Bi2S6O21 [P-1, no. 2], neutral vacancy on the O sublattice, site 2i at 0.23 0.7 0.03, O-rich
functional: r2SCAN
defect formation energy: 1.89 eV

ScLa3O6 [Cmc2_1, no. 36], neutral vacancy on the O sublattice, site 4a at 0 0.46 0.73, O-rich
functional: r2SCAN
defect formation energy: 6.65 eV

AlCu2La2 [C2/c, no. 15], neutral vacancy on the La sublattice, La-rich
functional: r2SCAN
defect formation energy: 1.86 eV

CdRb4Cl6 [R-3c, no. 167], neutral vacancy on the Rb sublattice, site 6a at 0 0 0.25, Rb-rich
functional: r²SCAN+rVV10
defect formation energy: 5.58 eV

Zn2BaSi2O7 [Cmcm, no. 63], neutral vacancy on the O sublattice, site 16h at 0.13 0.31 0.54, O-rich
functional: r2SCAN
defect formation energy: 5.15 eV

CrB-type VB, neutral vacancy on the vanadium sublattice, V-rich
functional: r2SCAN
defect formation energy: 4.91 eV

AlCr2C MAX phase [P6_3/mmc, no. 194], neutral vacancy on the C sublattice, C-rich
functional: r2SCAN
defect formation energy: 0.98 eV

CaSb2F8 [C2/m, no. 12], neutral vacancy on the F sublattice, site 4i at 0.39 0 0.08, F-rich
functional: r²SCAN+rVV10
defect formation energy: 4.95 eV